First-principles data

LDA predicts that monoclinic TaSiC₂ in Pm, monoclinic has a formation energy from the elements of 0.06 eV per atom. PET-OMat-S (machine-learned potential) gives In2Ag3Sn2 in C2/m a formation energy from the elements of 0.02 eV per atom.